First-principles data

Task: estimate the r2SCAN+rVV10//rev-vdW-DF2 result for CH3C(N)CH2O(ads) → CH3C(N)CHO(ads) + H(ads) on the Cu(111) surface (remark: the same calculation in rev-vdW-DF2 missed its lab check).
Answer: reaction barrier measured from the adsorbed reactant 0.97 eV

Q: What does r2SCAN ΔSCF on r2SCAN+rVV10 geometries give for a C atom (bonded to 3 H and C; one of 2 alike) of intact adsorbed iPrOH on bare NiSi(010), in the setting Pnma, whose b is the shortest axis (coverage 0.89 per nm²) (remark: not checked against measurements; the thin slab distorts; the surface is metastable, as it has a lower form; the hole is probably overscreened in this small cell)?
A: The core-level C 1s binding-energy shift (relative to C bonded to 3 H and C in gaseous iPrOH, after adding the adsorbate-free surface's work function) is -0.32 eV and the final-state (screening) part of the C 1s shift (relative to C bonded to 3 H and C in gaseous iPrOH, after adding the adsorbate-free surface's work function) is -1.83 eV.

Q: What does LAK on r2SCAN geometries give for an In atom (bonded to 6 O; 2.69 Å from the defect) at interstitial H (charge -1; as H on metal; nearest metals Ga at 1.8 Å, In at 1.9 Å, In at 2.7 Å, Ga at 2.9 Å and Ga at 3.4 Å) in amorphous In-Ga oxide (In:Ga = 1:2) (remark: such values missed their lab check, which had only other elements; a learned potential made the glass; usually not the lowest form at this charge)?
A: The ¹¹⁵In nuclear quadrupole coupling constant (C_Q) is 184 MHz.

Task: estimate the RPBE//rev-vdW-DF2 result for CCCC* → CCC* + C* on Ru/Si-terminated RuSi(110) (CsCl structure) (remark: not checked against measurements; the surface itself rearranges).
Answer: reaction energy with each species adsorbed separately 0.35 eV

Q: What does LAK on r2SCAN geometries give for an In atom (bonded to 4 O; to 5 O without the defect; 2.41 Å from the defect) at an O vacancy (charge +2; the missing O was bonded to 3 In and 2 Zn; nearest metals Zn at 2.2 Å, In at 2.4 Å, In at 2.4 Å, Zn at 2.4 Å and In at 2.6 Å) in amorphous indium-zinc oxide (1:2 In:Zn) (remark: such values missed their lab check, which had only other elements; a learned potential made the glass)?
A: The ¹¹⁵In nuclear quadrupole coupling constant (C_Q) is 173 MHz.

Task: estimate the harmonic transition-state theory on rev-vdW-DF2 result for CH2NH(a) → CH2(a) + NH(a), TiN(100), N/Ti termination (remark: this method missed its lab check on barriers; the barrier may be too low, as DFT didn't follow the whole path).
Answer: log10 of the rate constant of the forward reaction in s⁻¹ at 200 °C -5.4, log10 of the rate constant of the forward reaction in s⁻¹ at 300 °C -2.1, log10 of the rate constant of the forward reaction in s⁻¹ at 400 °C 0.2, log10(k_rev/s⁻¹) at 300 °C, per site at unit coverages 7.6 and log10 of the reactive sticking coefficient at 300 °C -9.9

Task: estimate the RPBE ΔSCF on r2SCAN+rVV10 geometries result for a C atom (bonded to H and 2 C; one of 2 alike) of intact adsorbed MgCp2 on TiSi2(001) (Strukturbericht C54, clean surface) (coverage 0.64 per nm²) (remark: not checked against measurements; the thin slab distorts; the surface is metastable, as it has a lower form; partly dissociated, with a bond stretched by over 18%).
Answer: core-level C 1s binding-energy shift (relative to C bonded to H, 2 C and Mg in gaseous MgCp2, after adding the adsorbate-free surface's work function) -2.00 eV

Q: What does r2SCAN + T-matrix and Boltzmann transport give for the O vacancy in m-ZrO2 (threefold O site, charge +2, no free-carrier scattering, 1e20 defects/cm³, axes a < b < c) (remark: this method missed its lab check on dopants that give free carriers; the defect's scattering is probably a little low; the host's anharmonic force constants fit less well than usual; a lower structure may have been missed; this charge state may not be the stable one)?
A: The κ_L along a at 300 K is 8.94 W/(m·K), the lattice thermal conductivity along the b axis at 300 K is 10.2 W/(m·K) and the lattice contribution to the thermal conductivity normal to both the a and b axes at 300 K is 7.95 W/(m·K).

Task: estimate the DFT (LDA) result for indium-doped Al0.67Sc0.33N, hexagonal BN-like polymorph with planarity enforced, 4.17% cation-site doping (stress-free, one quasi-random Al30Sc16In2N48 cell) (remark: not checked against measurements).
Answer: energy referenced to the wurtzite polymorph 47.3 meV per formula unit

Task: estimate the HSE06-D3(BJ)//r2SCAN+rVV10 result for the etch step (*O)2SiF2 + HF(g) + MeOH(g) → (*O)SiF3 + *OH + CH3OH(g) (HF breaking the Si-O back bond, with MeOH as the proton's relay; once the site has reacted with 1 HF) on a-SiO2 with 4.1 surface OH sites per nm² (at the Si that starts bonded to F at 1.57, F at 1.58, O at 1.60 and O at 1.61 Å, whose 1.61 Å bond breaks, 1.45 nm² cell) (remark: r2SCAN+rVV10 missed its lab check on barriers; a higher saddle may lie on the way; one patch of a glass that a learned potential made; one site of one small amorphous model; the surface is metastable, as it has a lower form).
Answer: barrier height ΔE‡ above the adsorbed pre-reaction complex 0.61 eV, barrier height relative to the separated reactants -0.93 eV, reverse activation barrier measured from an intermediate state 0.24 eV and overall reaction barrier, taken as the greatest climb from any state to a later one on the energy profile including desorption 0.98 eV

Q: What does rev-vdW-DF2 give for B_Nb in NbSi2(10-12) (Si-terminated, site depth 3.3 Å) (B relaxes off the site) (remark: metastable, as the impurity lies lower away from the site)?
A: The Δz of B from the topmost clean-surface atoms (positive outward) is -3.21 Å, the off-site displacement of B is 1.19 Å, the shortest B–Si distance is 2.04 Å, the partial charge on B from Bader analysis is -1.31 e and the largest host-lattice atomic displacement u_max is 1.05 Å.

Q: What does r2SCAN+rVV10 give for AlN (wurtzite), Ca content 8.33% and Si content 8.33% of cation sites ((0001) film at +3% biaxial strain, one quasi-random Al40Ca4Si4N48 cell, uniform polarization reversal through the layered hexagonal structure)?
A: The mean anion travel with respect to the cation sublattice is 1.078 Å and the average dynamical charge per anion along the switching path is -3.07 e.

Q: What does r2SCAN-D4//ωB97X-D3(BJ) give for the capture of a free electron by vapor-phase BCl2(O2CH) with dissociation to BCl2⁻ + O2CH (remark: not checked against measurements)?
A: The thermochemical reaction threshold ΔE(0 K) is 4.01 eV.

Q: What does r2SCAN-D4//ωB97X-D3(BJ) give for the dissociative (e,2e) reaction of gas-phase SeO2Br leading to neutral SeO2 and the Br⁺ ion (remark: not checked against measurements)?
A: The thermochemical reaction threshold ΔE(0 K) is 12.36 eV.

Task: estimate the rev-vdW-DF2//r2SCAN+rVV10 result for hydroxylated rutile SnO2(110), with 4.7 terminal OH and 4.7 bridging OH per nm², after replacing 0.8 OH per nm² by F (1.29 nm² cell) (remark: sensitive to the slab's thickness).
Answer: shift of the vacuum level from the unmodified surface, relative to the potential deep in the slab 0.16 eV

Q: What does r2SCAN-D4//PBE0-D3(BJ) give for the gas-phase reaction BiH2(NMe2) → BiH + HNMe2 (remark: not checked against measurements; spin-orbit coupling is treated only roughly)?
A: The ΔrH(298 K) is -19.4 kJ/mol.

Q: What does HSE06 on r2SCAN geometries give for an O atom (bonded to 1 In, 2 Ga and 1 Zn at 1.84 to 2.18 Å) in amorphous In-Ga-Zn oxide (In:Ga:Zn = 2:1:3) (defect-free, quenched sample 2) (remark: such values missed their lab check; a learned potential made the glass)?
A: The C_Q(¹⁷O) is 2.44 MHz.

Task: estimate the r2SCAN+rVV10//rev-vdW-DF2 result for SiF3CH3 adsorbed on Si-terminated CoSi2(111) (remark: the same calculation in rev-vdW-DF2 missed its lab check).
Answer: adsorption energy E_ads (negative = bound) -0.30 eV and ΔE_form (ref. CH4(g), SiH4(g), HF(g), H2(g)) -4.42 eV

Task: estimate the HSE06-D3(BJ)//r2SCAN+rVV10 result for the reaction O-H* + Ru(EtCp)2 → O-Ru(EtCp)* + EtCpH (Ru(EtCp)2 = bis(ethylcyclopentadienyl)ruthenium) at a full inhibitor layer of aniline (bound by aniline + OH* → C6H6N* + H2O; 2.7 per nm²), less one molecule per cell, on amorphous TiO2 film surface with an areal OH density of 4.1/nm² (1.46 nm² cell) (remark: not checked against measurements; one patch of a glass that a learned potential made; the separated products may be too high).
Answer: reaction energy including product desorption, relative to the separated reactants 0.57 eV

Q: What does transition-state theory on r2SCAN+rVV10 give for MoOF4 adsorbed on a full inhibitor layer of aniline (bound by aniline → C6H6N* + ½ H2; 2.6 per nm²), less one molecule per cell, on bare Mo(110) (1.54 nm² cell, gas at 10 Pa) (remark: not checked against measurements; with estimated vibrations)?
A: The base-10 logarithm of the equilibrium fractional coverage of the intact adsorbate at 400 °C, without reactions is 0.0.

Task: estimate the PBE0-D3(BJ) result for the gas-phase reaction Cu(hfac)2(CO) → Cu(hfac)2 + CO (hfac: hexafluoroacetylacetonato) (remark: this method missed its lab check; a ligand is only loosely held).
Answer: DH_298 (bond dissociation enthalpy) 14.5 kJ/mol and reaction entropy at 298 K and 1 bar 112 J/(mol K)

Task: estimate the DFT-HSE06 result for La2Ni5B4 [C2/m, No. 12] (r2SCAN structure, axes b < c < a).
Answer: resistivity-mean free path product ρλ in the constant-λ approximation (from the orientationally averaged conductivity) 26.2 ×10⁻¹⁶ Ω m²

Task: estimate the r2SCAN+rVV10 result for the CsCl-type RhAl(110) / one sheet of graphene / CsCl-type RhAl(110) junction (listed from the bottom up, matched at 5:12:5 surface cells, strained by up to 0.6%, each crystal's close-packed rows turned from the last one's by 5° then 5°, taking the sheet's zigzag rows) (remark: an idealized interface).
Answer: interlayer spacing (between the lower RhAl and the graphene) 3.52 Å, shortest Al-C distance (between the lower RhAl and the graphene) 3.47 Å and shortest Rh-C distance (between the lower RhAl and the graphene) 3.61 Å

Q: What does ωB97M-V//ωB97X-D3(BJ) give for the gas-phase dissociative electron attachment e⁻ + RhMeCl2 → RhCl2⁻ + CH3 (remark: not checked against measurements; a ground state's spin is unsure)?
A: The thermochemical reaction threshold ΔE(0 K) is -1.53 eV.

Task: estimate the ωB97M-V without VV10//ωB97X-D3(BJ) result for gaseous TeH(OEt) (name: ethoxohydridotellurium) (remark: not checked against measurements).
Answer: mean electronic polarisability at zero frequency 10.8 Å3

Q: What does r2SCAN+rVV10 give for the reaction O-[C3H9Si]* + HfCl4 → O-HfCl3* + [C3H9Si]Cl at a full inhibitor layer of (dimethylamino)trimethylsilane (bound by SiMe3(NMe2) + H* → SiC3H9* + C2H7N; 3.9 per nm²), less one molecule per cell, on amorphous Ta2O5 with 4.7 OH per nm² (1.27 nm² cell) (remark: one patch of a glass that a learned potential made; the slab has a lower form)?
A: The Bader partial charge on the reacting O atom in the transition-state structure is -1.32 e, the Bader partial charge on the reacting Si atom in the transition-state structure is 2.87 e, the Bader partial charge on the reacting Hf atom in the transition-state structure is 2.56 e and the Bader partial charge on the reacting Cl atom in the transition-state structure is -0.69 e.

Q: What does DFT-PBEsol give for the Σ5 (430)/(100)[001] asymmetric tilt grain boundary in CsCl-type RuAl (remark: not checked against measurements; may depend on the cell's size)?
A: The work of separation per unit area is 3.80 J m⁻².

Task: estimate the r2SCAN+rVV10 result for polar Pca2₁ ZrO2 with cation-site fractions of 9.38% Y and 9.38% V (stress-free, one quasi-random Zr26Y3V3O64 cell) (remark: the polar phase is strongly distorted).
Answer: mean q_B(Y) 2.25 e, mean q_B(Zr) 2.69 e, mean q_B(V) 2.36 e and mean q_B(O) -1.31 e

Q: What does r2SCAN on HSE06 geometries give for H at an interstitial site neighboring a N-site vacancy in h-BN (at the measured lattice, charge -1, spin 1/2, about Cs symmetry, nucleus: N with 3 B at 1.44 to 1.45 Å, 3.28 Å from the atom with the most spin, mean of 2 alike)?
A: The C_Q(¹⁴N) is -0.12 MHz and the site spin magnetisation (Voronoi-cell integration) is 0.011 electrons.

Q: What does DFT-HSE06 give for W incorporated on the Al sublattice in YAG (Y3Al5O12) (on the 16a site with 6 O neighbours at a mean 1.92 Å)?
A: The nearest-neighbour W–O distance, charge state 0 is 2.09 Å, the W off-site displacement, q = 0 is 0.00 Å, the nearest-neighbour W–O distance, charge state -1 is 2.07 Å and the W off-site displacement, q = -1 is 0.22 Å.

Q: What does r2SCAN+rVV10 give for a free-standing (0001) film of 6 cation layers cut from wurtzite (P63mc) AlN (2×2 cell, with 3 × (OH⁻ added on the positive face and H⁺ added on the negative face) per 33 Å² cell) (remark: not checked against measurements)?
A: The surface excess stress parallel to the cell edge of length 6.20 Å (positive values indicate tension) is 2.63 N/m, the surface stress in the in-plane direction orthogonal to the 6.20 Å edge of the surface cell (positive values tensile) is 3.05 N/m and the magnitude of the surface shear stress along the 6.20 Å cell edge is 0.22 N/m.

Q: What does HSE06-D3(BJ)//r2SCAN+rVV10 give for the reaction H2S(g) → SH* + H* (dissociative adsorption; SH goes to the In atom and H to the P atom) at the two atoms of one dimer (bare In and bare P) on bare InP (001) slab with a mixed-dimer 2×4 reconstruction (2.77 nm² cell) (remark: r2SCAN+rVV10 missed its lab check on barriers)?
A: The ΔE‡ (from the adsorbed state) is 0.36 eV, the transition state energy with respect to the isolated reactants is -0.22 eV and the backward reaction barrier is 0.98 eV.